Simulation summary

crystal, symmetry, case, functional, result
V2GeO, No. 65, -, PBE, min. optical phonon freq. at Γ (imag. as negative) -178.7 cm-1
Pt5SnPb, P4/mmm, -, PET-MAD-S 1.6 (machine-learned potential), min. optical phonon freq. at Γ (imag. as negative) 58.65 cm-1
K2TaSbO6, No. 225, -, PBEsol, min. optical phonon freq. at Γ (imag. as negative) 137.9 cm-1; one-third of the trace of the high-frequency dielectric tensor 4.590; n_∞ (orientational average) 2.142; extraordinary minus ordinary refractive index 0.000
Cs2GeCl3I3, No. 160, -, SevenNet-l3i5+D3(BJ) (machine-learned potential), min. optical phonon freq. at Γ (imag. as negative) 22.95 cm-1
ordered GaP0.5Sb0.5, No. 156, -, r²SCAN, min. optical phonon freq. at Γ (imag. as negative) 50.69 cm-1
tetragonal WSi2, -, -1% uniaxial strain parallel to [001], PET-OMat-S (machine-learned potential), min. optical phonon freq. at Γ (imag. as negative) 255.6 cm-1
MoPtNiAl3, Amm2, -, PET-OMat-S (machine-learned potential), min. optical phonon freq. at Γ (imag. as negative) 104.7 cm-1
MgSiO3, No. 12, +1.5% uniaxial strain parallel to [010], rigid-ion Morse (force field), min. optical phonon freq. at Γ (imag. as negative) 154.9 cm-1
LaScTa2O8, No. 5, -, MACE-MPA-0+D3(BJ) (machine-learned potential), min. optical phonon freq. at Γ (imag. as negative) 75.75 cm-1
MoTaN2, No. 187, -, MACE-MPA-0 (machine-learned potential), min. optical phonon freq. at Γ (imag. as negative) -43.81 cm-1
CuLi2Sn, No. 225, -, PBE, min. optical phonon freq. at Γ (imag. as negative) 73.39 cm-1
ordered Mg0.5Zn0.5S0.75Se0.25, No. 156, "+1.6% biaxial strain in (0001), no Poisson relaxation", PBEsol, min. optical phonon freq. at Γ (imag. as negative) 54.72 cm-1; one-third of the trace of the high-frequency dielectric tensor 5.293; n_∞ (orientational average) 2.300
fluorite-type CoSi2, No. 225, shear strain of +1.5% between the [001] and [110] directions, PET-MAD-S 1.6 (machine-learned potential), min. optical phonon freq. at Γ (imag. as negative) 299.2 cm-1
ordered PbSe0.5Te0.5, No. 166, -0.5% (0001) biaxial strain, r²SCAN, min. optical phonon freq. at Γ (imag. as negative) 25.35 cm-1
Al3GaO6, Cm, +4.5% biaxial strain in the (010) plane, r²SCAN, min. optical phonon freq. at Γ (imag. as negative) 150.8 cm-1
CdSiN2, No. 160, keeping the ZnSiN2 lattice, PET-OMat-S (machine-learned potential), min. optical phonon freq. at Γ (imag. as negative) 44.69 cm-1